* ZrCuGa5 (P4/mmm): r²SCAN per-atom electron population of the occupied Ga(4p) states 2.1, occupied Ga 4p band center relative to the Fermi level -4.28 eV